Relaxed structures from a DFT study of these cases:
- an N vacancy with added 2 H near the interface of Si3N4 on the polar faces of GaN
- an N vacancy near the interface of Si3N4 on the polar faces of GaN

They can include metastable forms and reference structures, such as a clean host or a free molecule. Learned potentials proposed many of the starting structures, and made any amorphous part.

A periodic cell (Ga75H23N145Si50, charge +3), relaxed in r2SCAN:
293
Lattice="11.4786 0 0 -0.4415 11.4701 0 -0.2932 -0.2245 23.9293" pbc="T T T"
H 7.196 10.324 0.032
N 10.159 1.224 0.449
N 0.032 6.623 0.552
N 9.183 4.398 0.692
N 1.683 0.432 0.841
N 6.987 1.968 0.791
N 0.759 3.558 0.846
N 6.124 4.979 0.764
N 2.162 8.859 0.835
N 10.535 9.634 0.785
N 4.304 11.095 0.802
N 3.839 2.712 0.851
N 3.052 5.777 0.855
N 8.298 7.353 0.926
N 5.257 8.079 0.892
N 7.408 10.407 1.015
Ga 8.726 2.501 1.257
Ga 10.127 7.84 1.347
Ga 9.224 10.965 1.316
Ga 0.401 1.674 1.369
Ga 5.691 3.173 1.418
Ga 10.948 4.87 1.425
Ga 4.744 6.264 1.413
Ga 1.785 7.031 1.369
Ga 0.836 10.182 1.386
Ga 6.529 0.284 1.464
Ga 3.365 0.902 1.467
Ga 2.581 4.091 1.467
Ga 7.839 5.56 1.458
Ga 3.911 9.335 1.497
Ga 6.989 8.614 1.554
N 0.345 1.751 3.342
N 8.781 2.517 3.27
N 10.956 4.841 3.34
N 10.094 7.853 3.309
N 9.205 10.945 3.296
N 6.522 0.212 3.409
N 3.462 0.959 3.414
N 5.645 3.271 3.374
N 2.562 4.014 3.407
N 7.862 5.556 3.378
N 4.803 6.324 3.383
N 1.685 7.097 3.352
N 3.899 9.372 3.415
N 0.803 10.131 3.365
N 6.988 8.62 3.459
Ga 1.669 0.459 3.978
Ga 10.074 1.249 3.972
Ga 7 2.01 3.96
Ga 3.891 2.749 4.022
Ga 0.794 3.525 3.986
Ga 9.198 4.28 3.976
Ga 6.089 5.041 4.018
Ga 3.016 5.816 3.979
Ga -0.061 6.611 4.003
Ga 8.335 7.342 4.002
Ga 2.112 8.869 4.012
Ga 10.516 9.654 3.961
Ga 7.438 10.433 3.994
Ga 4.333 11.165 4.045
Ga 5.217 8.089 4.05
N 10.066 1.25 5.94
N 6.986 2.008 5.937
N 0.796 3.542 5.945
N 9.198 4.298 5.934
N 8.318 7.356 5.947
N 10.504 9.662 5.934
N 1.671 0.478 5.963
N 3.887 2.768 5.979
N 6.095 5.051 5.966
N 3.009 5.822 5.95
N -0.079 6.598 5.954
N 5.209 8.107 5.99
N 2.116 8.889 5.972
N 7.423 10.428 5.953
N 4.327 11.175 5.992
Ga 6.536 0.23 6.58
Ga 3.443 0.988 6.586
Ga 0.353 1.767 6.568
Ga 8.74 2.521 6.567
Ga 5.655 3.268 6.586
Ga 2.562 4.046 6.591
Ga 10.962 4.812 6.577
Ga 7.862 5.571 6.554
Ga 4.766 6.317 6.599
Ga 1.696 7.095 6.574
Ga 10.077 7.877 6.56
Ga 6.983 8.635 6.558
Ga 3.887 9.388 6.588
Ga 0.791 10.165 6.576
Ga 9.182 10.939 6.558
N 0.351 1.789 8.546
N 8.731 2.537 8.536
N 10.972 4.828 8.545
N 7.852 5.588 8.502
N 1.698 7.104 8.532
N 10.072 7.896 8.519
N 6.971 8.641 8.515
N 3.885 9.384 8.541
N 9.162 10.953 8.532
N 6.511 0.227 8.563
N 3.448 0.998 8.555
N 5.647 3.267 8.554
N 2.562 4.05 8.568
N 4.765 6.314 8.561
N 0.787 10.171 8.591
Ga 1.683 0.526 9.124
Ga 10.062 1.271 9.13
Ga 9.186 4.341 9.115
Ga -0.071 6.631 9.132
Ga 8.3 7.367 9.111
Ga 5.212 8.104 9.145
Ga 2.142 8.865 9.144
Ga 10.461 9.676 9.122
Ga 7.394 10.415 9.133
Ga 6.972 2.01 9.165
Ga 3.881 2.782 9.202
Ga 0.813 3.561 9.215
Ga 6.107 5.047 9.156
Ga 2.997 5.829 9.209
Ga 4.292 11.158 9.171
N 8.315 7.399 11.042
N 1.673 0.522 11.117
N 10.049 1.289 11.092
N 9.192 4.39 11.053
N 6.122 5.01 11.125
N -0.067 6.689 11.073
N 5.211 8.081 11.091
N 7.369 10.419 11.127
N 4.251 11.107 11.143
N 6.981 1.991 11.177
N 3.872 2.777 11.182
N 0.813 3.574 11.243
N 2.977 5.859 11.178
N 2.112 8.894 11.159
N 10.439 9.748 11.182
Ga 0.781 10.194 11.372
Ga 6.449 0.201 11.644
Ga 10.955 4.917 11.647
Ga 8.769 2.616 11.661
Ga 7.852 5.646 11.728
Ga 4.782 6.288 11.73
Ga 10.056 7.913 11.717
Ga 6.968 8.604 11.697
Ga 9.073 11.039 11.685
Ga 3.435 0.982 11.807
Ga 0.325 1.767 11.776
Ga 5.643 3.247 11.754
Ga 1.658 7.126 11.845
Ga 3.891 9.28 11.831
Ga 2.594 4.096 11.924
H 0.293 1.475 13.335
H 3.476 0.981 13.403
N 9.028 2.974 13.516
N 6.049 0.021 13.605
N 10.846 5.265 13.613
N 5.07 6.124 13.62
N 9.993 7.913 13.643
N 6.975 8.345 13.607
N 8.132 5.805 13.654
H 4.889 10.761 13.665
N 2.966 4.305 13.813
N 1.369 7.361 13.776
N 4.002 8.683 13.755
N 8.995 0.015 13.859
N 5.587 3.134 13.912
H 0.06 4.619 14.008
H 6.564 3.411 14.077
Si 9.204 4.596 14.089
Si 8.391 7.459 14.154
Si 5.443 7.693 14.195
H 9.34 10.94 14.199
Si -0.222 6.918 14.293
H 0.439 2.697 14.358
Si 4.573 4.697 14.367
H 1.624 1.041 14.535
Si 8.896 1.721 14.637
Si 2.547 8.293 14.623
Si 5.658 1.434 14.708
Si 6.999 11.151 14.656
N 7.324 1.369 15.213
N 0.606 3.312 15.157
Si 2.21 3.898 15.276
Si 1.23 10.251 15.35
H 10.166 9.816 15.36
N 1.661 0.595 15.456
N 9.248 4.244 15.742
N -0.576 10.435 15.695
N 10.167 1.731 15.834
N 3.393 2.685 15.835
N 5.739 7.646 15.911
N 8.524 7.913 15.868
N 4.739 0.437 15.956
N -0.369 6.802 16.037
N 6.643 10.176 15.961
N 4.692 4.831 16.098
Si 10.667 3.388 16.175
Si -0.102 0.684 16.286
N 2.866 7.951 16.305
Si 3.155 1.134 16.357
H 9.069 4.993 16.401
N 1.957 5.232 16.401
Si 7.073 8.574 16.473
Si 9.825 7.556 16.938
Si 4.555 3.35 16.996
Si 4.474 7.874 16.973
Si 5.343 10.834 16.993
N 1.473 10.083 17.08
H 6.51 2.137 17.151
Si 3.445 5.397 17.23
Si 0.512 5.729 17.172
Si -0.166 10.136 17.489
N -0.376 4.165 17.607
N 4.339 9.533 17.586
N 5.71 2.37 17.736
H 6.847 6.015 17.84
Si 2.643 9.093 17.754
N 2.568 1.332 17.922
N -0.114 0.274 17.967
N 10.367 8.892 17.97
N 9.423 6.401 18.108
N 6.88 0.124 18.209
N 3.486 3.98 18.189
N 4.127 6.654 18.158
N 7.12 8.755 18.178
H 2.224 0.546 18.451
N 0.636 6.72 18.609
H 8.694 2.113 18.819
Si 7.946 5.953 18.817
Si 7.39 10.349 18.921
Si 2.698 2.712 18.954
N 9.679 2.169 19.06
Si 10.081 3.855 19.053
Si 5.889 1.265 19.197
N 8.379 4.386 19.348
Si 10.598 6.474 19.402
N 2.164 8.79 19.419
Si 10.374 0.667 19.45
N 9.012 10.653 19.496
Si 10.113 9.26 19.69
Si 6.533 8.101 19.758
Si 4.318 6.235 19.885
N 4.986 -0.124 19.963
N 1.349 2.991 19.99
Si 1.631 7.212 19.997
N 3.908 2.226 20.05
N 10.962 4.931 20.074
N 5.456 4.856 20.174
N 2.597 5.813 20.301
N 7.522 6.825 20.261
N 9.916 7.734 20.336
N 4.927 7.894 20.315
N 6.67 9.731 20.347
N 6.444 2.438 20.396
N 2.165 0.287 20.51
Si 7.14 4.011 20.465
Si 1.153 4.614 20.644
N -0.003 9.875 20.578
Si 1.752 10.028 20.645
Si 3.801 0.695 20.817
Si 4.927 3.324 20.773
Si 4.805 9.699 20.85
N 11.01 0.91 21.132
Si 1.152 1.565 21.08
H -0.361 10.699 21.088
Si 8.713 7.334 21.499
H 0.175 8.193 21.537
N 0.719 7.334 21.579
N 3.158 9.857 21.724
Si 7.284 10.074 21.952
N 8.381 0.267 22.14
N 7.369 4.289 22.189
N 0.785 4.801 22.338
N 8.236 8.725 22.325
N 4.509 3.616 22.407
N 9.564 5.993 22.365
N 5.55 10.134 22.431
H 7.573 0.813 22.469
N 4.095 0.929 22.48
Si 9.806 1.242 22.532
N 10.126 3.009 22.519
N 1.684 2.273 22.553
H 5.486 6.101 22.551
Si -0.152 6.208 22.68
Si 8.974 4.372 22.854
Si 5.782 4.711 22.951
Si 4.072 10.822 22.996
Si 3.433 2.389 23.069
Si 0.383 3.327 23.06
H 1.932 8.632 23.744
H 10.171 9.393 23.693
H 7.947 7.283 23.846
H 4.996 7.907 23.801

A periodic cell (Ga75H23N145Si50, charge +3), relaxed in r2SCAN:
293
Lattice="11.4786 0 0 -0.4415 11.4701 0 -0.2932 -0.2245 23.9293" pbc="T T T"
H 7.191 10.323 0.03
N 10.16 1.213 0.442
N 0.03 6.611 0.556
N 9.183 4.388 0.692
N 1.683 0.424 0.839
N 6.986 1.962 0.788
N 3.838 2.705 0.846
N 0.758 3.548 0.845
N 6.12 4.972 0.759
N 2.162 8.852 0.836
N 10.535 9.625 0.785
N 4.306 11.092 0.801
N 3.05 5.771 0.851
N 8.297 7.346 0.924
N 5.256 8.074 0.89
N 7.408 10.401 1.013
Ga 8.726 2.492 1.256
Ga 10.126 7.833 1.35
Ga 9.225 10.958 1.316
Ga 0.4 1.664 1.37
Ga 5.69 3.167 1.418
Ga 10.947 4.86 1.428
Ga 4.742 6.259 1.412
Ga 1.785 7.025 1.371
Ga 0.836 10.175 1.388
Ga 6.53 0.279 1.466
Ga 3.364 0.896 1.469
Ga 2.58 4.085 1.465
Ga 7.837 5.552 1.456
Ga 3.911 9.331 1.498
Ga 6.989 8.609 1.553
N 0.344 1.747 3.341
N 8.781 2.513 3.268
N 10.955 4.837 3.341
N 10.093 7.85 3.31
N 9.205 10.941 3.295
N 6.522 0.209 3.41
N 3.461 0.957 3.413
N 5.643 3.268 3.372
N 2.561 4.011 3.405
N 7.861 5.552 3.375
N 4.802 6.322 3.381
N 1.685 7.094 3.353
N 3.898 9.37 3.415
N 0.803 10.128 3.365
N 6.988 8.617 3.457
Ga 1.669 0.456 3.981
Ga 10.073 1.245 3.973
Ga 6.999 2.008 3.961
Ga 3.89 2.747 4.023
Ga 0.794 3.521 3.987
Ga 9.198 4.277 3.977
Ga 6.088 5.039 4.017
Ga 3.015 5.813 3.981
Ga -0.062 6.607 4.004
Ga 8.334 7.339 4.002
Ga 2.111 8.867 4.014
Ga 10.516 9.651 3.963
Ga 7.438 10.43 3.995
Ga 4.332 11.164 4.046
Ga 5.217 8.086 4.051
N 10.066 1.25 5.939
N 6.986 2.009 5.936
N 0.795 3.542 5.945
N 9.198 4.298 5.934
N 8.318 7.357 5.947
N 10.505 9.662 5.935
N 1.671 0.478 5.963
N 3.885 2.769 5.978
N 6.095 5.053 5.965
N 3.008 5.823 5.95
N -0.08 6.599 5.954
N 5.208 8.108 5.99
N 2.115 8.891 5.973
N 7.423 10.428 5.953
N 4.326 11.176 5.992
Ga 6.535 0.231 6.581
Ga 3.442 0.99 6.589
Ga 0.353 1.768 6.571
Ga 8.739 2.522 6.568
Ga 5.654 3.269 6.586
Ga 2.561 4.047 6.593
Ga 10.962 4.812 6.579
Ga 7.862 5.571 6.554
Ga 4.765 6.319 6.6
Ga 1.694 7.097 6.576
Ga 10.077 7.878 6.563
Ga 6.982 8.635 6.56
Ga 3.886 9.39 6.59
Ga 0.79 10.167 6.581
Ga 9.182 10.939 6.56
N 0.351 1.792 8.547
N 8.73 2.541 8.534
N 10.973 4.832 8.546
N 7.853 5.592 8.502
N 1.696 7.111 8.533
N 10.072 7.9 8.522
N 6.97 8.645 8.517
N 3.883 9.389 8.542
N 9.162 10.956 8.531
N 6.511 0.231 8.562
N 3.447 1.004 8.555
N 5.646 3.271 8.552
N 2.56 4.055 8.568
N 4.764 6.319 8.561
N 0.786 10.179 8.596
Ga 1.683 0.536 9.137
Ga 10.062 1.274 9.132
Ga 9.187 4.344 9.115
Ga -0.071 6.635 9.137
Ga 8.301 7.371 9.114
Ga 5.211 8.11 9.146
Ga 2.14 8.872 9.148
Ga 10.461 9.682 9.127
Ga 7.394 10.42 9.134
Ga 6.971 2.014 9.164
Ga 3.88 2.788 9.203
Ga 0.812 3.562 9.221
Ga 6.107 5.051 9.154
Ga 2.994 5.835 9.209
Ga 4.29 11.164 9.174
N 8.316 7.405 11.046
N 1.677 0.537 11.131
N 10.046 1.293 11.086
N 9.193 4.395 11.053
N 6.123 5.018 11.121
N -0.068 6.696 11.08
N 5.209 8.092 11.094
N 7.369 10.425 11.127
N 4.249 11.115 11.143
N 6.978 1.997 11.173
N 3.872 2.791 11.179
N 0.813 3.578 11.243
N 2.974 5.873 11.177
N 2.11 8.906 11.162
N 10.44 9.756 11.188
Ga 0.781 10.211 11.378
Ga 6.448 0.207 11.643
Ga 10.957 4.92 11.647
Ga 8.768 2.618 11.655
Ga 7.852 5.649 11.727
Ga 4.781 6.295 11.723
Ga 10.057 7.923 11.722
Ga 6.968 8.613 11.696
Ga 9.072 11.048 11.692
Ga 3.439 0.998 11.825
Ga 0.318 1.773 11.808
Ga 5.642 3.257 11.753
Ga 1.658 7.14 11.85
Ga 3.889 9.292 11.831
Ga 2.593 4.105 11.919
H 0.239 1.476 13.345
H 3.553 1.021 13.414
N 9.016 2.973 13.509
N 6.045 0.027 13.604
N 10.851 5.267 13.615
N 5.079 6.137 13.61
N 6.975 8.351 13.606
N 8.135 5.803 13.656
N 9.988 7.921 13.654
H 4.881 10.771 13.661
N 2.971 4.344 13.802
N 1.356 7.407 13.785
N 3.998 8.697 13.767
N 8.986 0.006 13.861
N 5.595 3.154 13.903
H 0.06 4.612 14.007
H 6.576 3.423 14.063
Si 9.206 4.589 14.086
Si 8.383 7.455 14.154
Si 5.44 7.703 14.184
H 9.316 10.925 14.221
Si -0.224 6.921 14.297
H 0.515 2.628 14.385
Si 4.582 4.715 14.363
Si 8.897 1.718 14.634
Si 2.537 8.332 14.636
Si 5.641 1.445 14.697
Si 6.987 11.159 14.66
N 0.629 3.301 15.149
N 7.317 1.375 15.21
H 10.332 9.726 15.187
Si 2.22 3.912 15.257
Si 1.316 10.358 15.337
N 1.66 0.6 15.498
N 9.26 4.218 15.737
N -0.497 10.357 15.666
N 10.195 1.703 15.802
N 3.447 2.741 15.802
N 5.736 7.644 15.9
N 8.508 7.896 15.87
N 4.708 0.456 15.956
N -0.373 6.79 16.04
N 6.618 10.177 15.959
N 4.711 4.873 16.101
Si -0.002 0.686 16.162
Si 10.687 3.361 16.157
Si 3.102 1.204 16.274
N 2.839 7.944 16.321
H 9.078 4.957 16.406
N 1.958 5.23 16.4
Si 7.064 8.578 16.468
Si 9.807 7.527 16.93
Si 4.589 3.381 16.986
Si 4.479 7.867 16.957
Si 5.313 10.84 16.988
H 6.507 2.112 17.136
Si 3.443 5.402 17.227
Si 0.51 5.713 17.173
N 1.509 10.103 17.226
Si -0.249 10.118 17.437
N -0.372 4.148 17.596
N 4.325 9.518 17.59
N 5.722 2.376 17.729
H 1.819 10.979 17.69
H 6.844 6.002 17.842
Si 2.67 8.973 17.823
N -0.096 0.265 17.904
N 2.523 1.366 17.889
N 10.356 8.859 17.965
H 1.604 0.973 18.096
N 9.422 6.377 18.108
N 6.861 0.119 18.205
N 3.516 3.99 18.191
N 4.097 6.675 18.165
N 7.113 8.748 18.174
N 0.641 6.707 18.615
H 8.722 2.09 18.703
Si 7.944 5.937 18.819
Si 2.731 2.713 18.948
Si 7.38 10.345 18.911
N 9.681 2.154 19.032
Si 10.082 3.841 19.038
Si 5.871 1.266 19.197
N 8.383 4.371 19.348
Si 10.377 0.655 19.418
Si 10.599 6.453 19.4
N 2.178 8.744 19.474
N 9.018 10.642 19.465
Si 10.116 9.245 19.692
Si 6.538 8.093 19.756
Si 4.322 6.223 19.892
N 4.987 -0.153 19.964
N 3.958 2.191 20.006
N 1.386 2.976 19.989
Si 1.625 7.18 20.032
N 10.97 4.906 20.067
N 5.462 4.845 20.171
N 2.602 5.79 20.314
N 7.527 6.816 20.259
N 9.923 7.716 20.333
N 4.935 7.882 20.321
N 6.679 9.721 20.345
N 6.456 2.423 20.401
N 2.166 0.27 20.51
Si 7.152 3.991 20.467
Si 1.161 4.591 20.647
N -0.005 9.861 20.584
Si 1.751 10.014 20.669
Si 3.8 0.673 20.805
Si 4.94 3.309 20.77
Si 4.809 9.687 20.856
N 11.011 0.908 21.104
Si 1.159 1.548 21.072
H -0.362 10.698 21.073
Si 8.718 7.321 21.498
H 0.173 8.176 21.55
N 0.715 7.315 21.598
N 3.161 9.844 21.74
Si 7.29 10.063 21.951
N 8.386 0.255 22.129
N 7.368 4.279 22.19
N 0.782 4.784 22.337
N 8.246 8.716 22.319
H 7.575 0.806 22.442
N 4.501 3.605 22.396
N 9.564 5.977 22.364
N 5.556 10.126 22.432
N 4.098 0.923 22.468
Si 9.806 1.231 22.524
N 1.68 2.257 22.55
N 10.124 2.996 22.514
H 5.479 6.091 22.544
Si -0.155 6.189 22.689
Si 8.972 4.359 22.856
Si 5.777 4.702 22.947
Si 4.077 10.818 22.997
Si 3.431 2.376 23.066
Si 0.381 3.31 23.06
H 1.933 8.626 23.745
H 10.172 9.384 23.693
H 7.948 7.276 23.844
H 4.994 7.903 23.8

A periodic cell (Ga75H23N145Si50, charge +2, net moment 1 μB), relaxed in r2SCAN:
293
Lattice="11.4786 0 0 -0.4415 11.4701 0 -0.2932 -0.2245 23.9293" pbc="T T T"
H 7.201 10.322 0.031
N 10.161 1.224 0.444
N 0.036 6.625 0.547
N 9.187 4.399 0.691
N 1.685 0.432 0.839
N 6.988 1.967 0.794
N 3.84 2.711 0.849
N 0.762 3.56 0.843
N 6.127 4.978 0.764
N 2.165 8.859 0.835
N 10.536 9.634 0.785
N 4.306 11.092 0.797
N 3.055 5.777 0.855
N 8.3 7.354 0.926
N 5.26 8.078 0.894
N 7.41 10.407 1.015
Ga 8.73 2.5 1.258
Ga 10.13 7.84 1.349
Ga 9.226 10.968 1.319
Ga 0.402 1.675 1.369
Ga 5.692 3.173 1.421
Ga 10.952 4.872 1.426
Ga 4.747 6.264 1.417
Ga 1.787 7.031 1.371
Ga 0.838 10.184 1.389
Ga 6.53 0.282 1.466
Ga 3.367 0.9 1.468
Ga 2.584 4.091 1.47
Ga 7.842 5.56 1.46
Ga 3.914 9.336 1.5
Ga 6.993 8.615 1.56
N 0.346 1.753 3.34
N 8.784 2.518 3.271
N 10.959 4.844 3.341
N 10.096 7.855 3.309
N 9.207 10.948 3.296
N 6.523 0.212 3.412
N 3.465 0.96 3.412
N 5.645 3.273 3.376
N 2.563 4.016 3.41
N 7.864 5.559 3.379
N 4.804 6.327 3.387
N 1.686 7.099 3.352
N 3.901 9.374 3.416
N 0.805 10.134 3.362
N 6.99 8.623 3.464
Ga 1.671 0.462 3.984
Ga 10.078 1.25 3.981
Ga 7.001 2.011 3.966
Ga 3.891 2.749 4.03
Ga 0.795 3.526 3.994
Ga 9.201 4.282 3.981
Ga 6.091 5.044 4.024
Ga 3.016 5.82 3.989
Ga -0.058 6.615 4.013
Ga 8.339 7.345 4.011
Ga 2.113 8.872 4.018
Ga 10.518 9.657 3.966
Ga 7.442 10.437 4.004
Ga 5.218 8.093 4.06
Ga 4.333 11.167 4.056
N 10.071 1.251 5.946
N 6.988 2.011 5.94
N 9.2 4.301 5.937
N 10.506 9.666 5.929
N 1.673 0.482 5.957
N 3.887 2.769 5.984
N 0.796 3.543 5.95
N 6.097 5.056 5.97
N 3.007 5.83 5.957
N -0.077 6.606 5.961
N 8.322 7.362 5.954
N 5.207 8.114 5.997
N 2.117 8.894 5.968
N 7.428 10.432 5.96
N 4.326 11.177 6
Ga 6.536 0.232 6.591
Ga 3.436 0.989 6.607
Ga 0.36 1.765 6.588
Ga 8.744 2.522 6.574
Ga 5.655 3.27 6.593
Ga 2.562 4.052 6.599
Ga 10.965 4.818 6.586
Ga 7.865 5.576 6.562
Ga 4.766 6.323 6.608
Ga 1.697 7.11 6.596
Ga 10.082 7.891 6.581
Ga 6.983 8.639 6.569
Ga 3.877 9.391 6.611
Ga 0.792 10.17 6.59
Ga 9.192 10.937 6.579
N 8.732 2.541 8.538
N 10.974 4.834 8.548
N 7.855 5.596 8.507
N 1.699 7.128 8.549
N 10.079 7.916 8.534
N 6.967 8.645 8.522
N 9.176 10.95 8.547
N 6.513 0.229 8.568
N 3.437 0.999 8.569
N 0.361 1.783 8.56
N 5.647 3.271 8.557
N 2.562 4.06 8.57
N 4.765 6.321 8.565
N 3.868 9.388 8.559
N 0.789 10.18 8.563
Ga 10.068 1.273 9.138
Ga 9.188 4.345 9.12
Ga -0.069 6.642 9.143
Ga 8.308 7.38 9.121
Ga 7.403 10.418 9.14
Ga 1.676 0.493 9.191
Ga 6.972 2.013 9.17
Ga 3.875 2.784 9.207
Ga 0.815 3.56 9.221
Ga 6.107 5.053 9.162
Ga 2.992 5.843 9.217
Ga 5.203 8.115 9.156
Ga 2.108 8.905 9.216
Ga 10.506 9.696 9.191
Ga 4.287 11.162 9.184
N 8.317 7.405 11.05
N 1.674 0.518 11.15
N 10.049 1.295 11.097
N 9.19 4.391 11.056
N 6.123 5.016 11.127
N -0.07 6.693 11.08
N 5.209 8.088 11.1
N 7.372 10.422 11.13
N 6.98 1.993 11.177
N 3.873 2.79 11.18
N 0.813 3.586 11.238
N 2.977 5.866 11.182
N 2.086 8.924 11.195
N 10.468 9.762 11.204
N 4.252 11.112 11.151
Ga 6.45 0.199 11.644
Ga 10.955 4.924 11.647
Ga 8.77 2.615 11.664
Ga 7.854 5.652 11.729
Ga 4.78 6.293 11.734
Ga 10.064 7.938 11.721
Ga 6.966 8.61 11.703
Ga 9.09 11.03 11.675
Ga 3.43 0.991 11.812
Ga 0.336 1.772 11.776
Ga 5.642 3.251 11.753
Ga 1.659 7.147 11.849
Ga 3.87 9.278 11.842
Ga 2.591 4.103 11.92
Ga 0.787 10.229 11.856
H 0.262 1.541 13.341
H 3.566 1.036 13.415
N 9.007 2.975 13.52
N 6.052 0.002 13.601
N 10.836 5.255 13.612
N 5.069 6.117 13.624
N 9.992 7.9 13.648
N 6.972 8.34 13.614
N 8.124 5.801 13.657
H 4.895 10.738 13.656
N 2.963 4.294 13.813
N 1.374 7.329 13.788
N 4 8.675 13.768
N 8.987 0.022 13.863
N 5.583 3.128 13.904
H 0.051 4.609 14.005
H 6.56 3.399 14.078
Si 9.196 4.592 14.09
Si 8.39 7.452 14.154
Si 5.435 7.689 14.2
H 9.347 10.957 14.177
Si -0.22 6.906 14.29
H 0.428 2.706 14.352
Si 4.571 4.687 14.362
H 1.601 1.091 14.517
Si 8.88 1.718 14.637
Si 2.534 8.296 14.639
Si 5.634 1.417 14.687
Si 6.998 11.147 14.656
N 7.304 1.364 15.21
N 0.6 3.313 15.159
Si 1.183 10.253 15.16
Si 2.209 3.887 15.277
H 10.126 9.826 15.323
N 1.64 0.602 15.414
N 9.243 4.242 15.746
N 10.878 10.427 15.656
N 10.157 1.729 15.832
N 3.383 2.666 15.836
N 4.728 0.425 15.949
N 5.737 7.636 15.918
N 8.523 7.903 15.869
N -0.371 6.784 16.035
N 6.644 10.169 15.961
N 4.692 4.811 16.094
Si 10.662 3.382 16.173
Si -0.104 0.673 16.254
Si 3.129 1.105 16.341
N 2.872 7.919 16.319
H 9.073 4.997 16.401
N 1.961 5.217 16.407
Si 7.071 8.566 16.469
Si 9.829 7.548 16.931
Si 4.545 3.328 16.989
Si 4.474 7.865 16.984
N 1.476 10.092 16.976
Si 5.336 10.827 16.982
H 6.492 2.109 17.134
Si 3.454 5.388 17.227
Si 0.513 5.719 17.166
Si -0.145 10.119 17.422
N -0.379 4.159 17.606
N 4.333 9.531 17.578
N 5.706 2.355 17.733
Si 2.623 9.11 17.694
H 6.846 6.006 17.841
N -0.113 0.252 17.936
N 2.56 1.321 17.915
N 10.391 8.885 17.952
N 9.421 6.398 18.107
N 6.883 0.116 18.202
N 3.488 3.969 18.188
N 4.151 6.633 18.163
N 7.121 8.747 18.176
H 2.197 0.538 18.436
N 0.635 6.706 18.605
H 8.721 2.095 18.739
Si 7.947 5.947 18.815
Si 2.693 2.702 18.945
Si 7.395 10.341 18.912
Si 10.083 3.848 19.049
N 9.685 2.159 19.052
Si 5.9 1.256 19.188
N 8.38 4.378 19.347
Si 10.387 0.654 19.423
Si 10.597 6.47 19.398
N 2.151 8.802 19.379
N 9.018 10.644 19.482
Si 10.13 9.259 19.664
Si 6.535 8.097 19.753
Si 4.322 6.229 19.881
N 4.99 -0.123 19.96
N 1.345 2.99 19.983
Si 1.634 7.218 19.974
N 3.895 2.227 20.057
N 10.959 4.926 20.074
N 5.46 4.85 20.179
N 2.598 5.816 20.294
N 7.524 6.821 20.26
N 9.918 7.737 20.324
N 4.929 7.892 20.314
N 6.673 9.728 20.341
N 6.44 2.431 20.393
N 2.165 0.287 20.506
Si 7.141 4.002 20.462
Si 1.153 4.615 20.636
N 0 9.871 20.578
Si 1.751 10.028 20.622
Si 3.8 0.693 20.812
Si 4.925 3.319 20.769
Si 4.806 9.698 20.841
N 11.009 0.91 21.12
Si 1.151 1.565 21.072
H -0.362 10.687 21.094
Si 8.718 7.337 21.491
H 0.177 8.194 21.524
N 0.721 7.334 21.566
N 3.158 9.854 21.708
Si 7.285 10.071 21.946
N 8.383 0.264 22.137
N 7.373 4.282 22.188
N 0.788 4.802 22.333
N 8.235 8.722 22.324
N 4.513 3.61 22.407
N 9.568 5.995 22.361
N 5.55 10.13 22.425
H 7.576 0.809 22.469
N 4.093 0.924 22.477
Si 9.81 1.24 22.521
N 1.684 2.272 22.548
N 10.13 3.009 22.516
H 5.49 6.096 22.551
Si -0.147 6.21 22.672
Si 8.978 4.373 22.851
Si 5.785 4.705 22.95
Si 4.071 10.817 22.988
Si 3.434 2.385 23.066
Si 0.387 3.328 23.057
H 1.934 8.633 23.743
H 10.172 9.394 23.693
H 7.949 7.287 23.846
H 5.001 7.906 23.804
